Simulation summary

Co2EuP2 (space group I4/mmm); GGA-PBE; magnetic moment 0.00 μB per atom
caesium aluminate (space group Fd-3m); an optimally tuned hybrid with spin-orbit coupling; theoretical band gap 7.59 eV
Si3Ge on Si at +1% strain; VASP (PBE) (remark: positive if it keeps its carrier in the second material); valence band offset -0.0968 eV; conduction band offset 0.0431 eV
ReW3SiAs5 (space group Cm); r²SCAN; density 11.19 g/cm³; cohesive energy 5.17 eV/atom; states at Fermi level 0.283 per eV per atom
Ag2SrSi2 (space group I4/mmm); GGA-PBE; formation energy -0.30 eV per atom
ScRh (B2) with Rh richness of 0.8; our DFT code (PBE, five facets); share of the leading facets 56.4 %
lithium metaaluminate (space group R-3m), neutral point defect V_Al, aluminum-rich environment; r²SCAN; formation energy 11.91 eV
Ca2MgGe2 (space group P4/mbm); r²SCAN; density 3.45 g/cm³; energy above competing phases 89 meV/atom; cohesive energy 3.34 eV/atom; states at Fermi level 0.42 per eV per atom
Au (space group Fm-3m); r2SCAN+rVV10; magnetic moment 0.00 μB per atom
Cs3AcAs2O7 (space group P3m1); r²SCAN; volume 21.7 Å³ per atom
InPbCl7 (space group C2/m), (111) surface; r2SCAN+rVV10; surface energy 0.20 J/m²
indium antimonate (space group P2/c), (11-1) surface; r2SCAN+rVV10; surface energy 1.34 J/m²
SnAl2Se4 (space group C2); vdW-DF-cx; magnetic moment 0.00 μB per atom
SnSrF6 (space group R-3); r²SCAN; formation energy -3.32 eV per atom
CoFeAs2 (space group Pmn21); r²SCAN; formation energy -0.13 eV per atom
Na2SrO2 (space group P-3m1); HSE; theoretical band gap 4.27 eV